DFT results

NiAgSe₃ (C2/m, monoclinic), (010) surface plane, d_slab = 11.6 Å | PBEsol | mean density of states in a window of roughly ±0.2 eV centred on EF 0.662 states/eV per atom
Fe₅AlSi₄ (P4/mmm, tetragonal), (110) surface plane, d_slab = 7.8 Å | BEEF-vdW | mean density of states in a window of roughly ±0.2 eV centred on EF 0.911 states/eV per atom